DFT results

MgP$_2$O$_5$F$_2$ (space group #43) by DFT-PBE -> magnetic moment per atom 0.0 μB/atom
Mg$_2$Ni$_6$BH (space group #186) by DFT-r2SCAN -> magnetic moment per atom 0.0 μB/atom
cubic rhenium trioxide (space group #221) by DFT-r2SCAN -> magnetic moment per atom 0.0 μB/atom
RbBrCl4 (space group I4/mcm) by DFT-PBE -> magnetic moment per atom 0.0 μB/atom